DFT results

PBEsol predicts that Al2HfO5 [No. 15] (remark: without LO-TO splitting) has a highest zone-center phonon frequency of 798 cm-1.
PBEsol gives LuGa3Al2P6 [No. 156] a hole mass (harmonic mean over directions) of 0.357 m_e.
PET-MAD-S 1.6 (machine-learned potential) predicts that LaZr2Ir2 [No. 139] (remark: without LO-TO splitting) has a highest zone-center phonon frequency of 222 cm-1.
r2SCAN predicts that Ti2GaN [No. 160] has a density of 5.771 g/cm³, a mean distance to the nearest neighbour of 2.249 Å, a lattice constant a of 2.985 Å, a lattice constant c of 20.08 Å and a mean distance from the Ga site to its 12 nearest neighbours of 2.884 Å. As measured, Ti2GaN (P63/mmc) has a density of 5.75 g/cm³ (theoretical density from lattice parameters).
HISS predicts that YAu5 [No. 189] has a volume of 19.1 Å³/atom.
PET-MAD-S 1.6 (machine-learned potential) gives Li4Rh4PbSi3 [I4mm] a lowest optical phonon at the zone centre (negative if imaginary) of 76.56 cm⁻¹.
rSCAN predicts that CsMg4P3 [No. 123] has a formation energy of -0.81 eV/atom.
PET-MAD-S 1.6 (machine-learned potential) predicts that Mg3BN3 [No. 123] has an elastic constant C44 of 18.16 GPa, a Poisson's ratio (Hill average) of 0.314, a longitudinal speed of sound in a polycrystal of 8.153 km/s, a transverse speed of sound in a polycrystal of 4.242 km/s and an elastic Debye temperature of 641.4 K.
PBEsol gives BaAg2Si2 [No. 139] (+1% isotropic strain within the (110) plane) (remark: without LO-TO splitting) a highest zone-center phonon frequency of 333 cm-1.
r2SCAN+SOC gives La4Hg3Zn [No. 123] (under 8 GPa) a volume of 25.4 Å³/atom.
PBEsol gives V2ZnN [R-3m] a volume of 11.3 Å³/atom.
MACE-MPA-0 (machine-learned potential) gives K2NaBi [F-43m] a longitudinal speed of sound in a polycrystal of 2.692 km/s, a transverse speed of sound in a polycrystal of 1.437 km/s and an elastic Debye temperature of 145.0 K.
HSE06 predicts that L12 TiAl3 (-0.5% isotropic strain within the (001) plane) has a density of states within about 0.2 eV of the Fermi level of 0.489 states/eV per atom, a mean Fermi velocity of 5.859 10⁵ m/s, an energy relative to the unstrained cell of 0.509 meV/atom and a mean in-plane stress, positive in tension of -1.137 GPa.
GW (G0W0@HSE06) gives Sc3InO6 [No. 164] a calculated band gap of 4.84 eV.
r2SCAN predicts that BiGeTe2 [R-3m] has a lowest optical phonon at the zone centre (negative if imaginary) of 33.38 cm⁻¹.
PBEsol predicts that KBaSb [No. 194] has an elastic constant C44 of 15.90 GPa, a Poisson's ratio (Hill average) of 0.255, a longitudinal speed of sound in a polycrystal of 3.101 km/s, a transverse speed of sound in a polycrystal of 1.778 km/s and an elastic Debye temperature of 175.8 K.